Compound; Symmetry; Case; Functional; Remark; Quadrupole coupling eQVzz/h of ²⁷Al [MHz]; Net spin on the atom (in its Voronoi cell) [electrons]
α-Al2O3; -; Hf substitutional on Al complexed with a vacancy on the O sublattice, charge -1, spin 1, about C1 symmetry, nucleus: Al with 5 O at 1.83 to 2.07 Å, 2.65 Å from the atom with the most spin, mean of 2 alike; r2SCAN on HSE06 geometries; the ground state is unsure; -9.02; 0.192
wurtzite AlN; P63mc; S on N's site, charge 0, spin 1/2, about Cs symmetry, nucleus: Al with 3 N at 1.88 to 1.89 Å and 1 S at 2.31 Å, with the most spin; DD-PBE0 on HSE06 geometries; -; 5.39; 0.278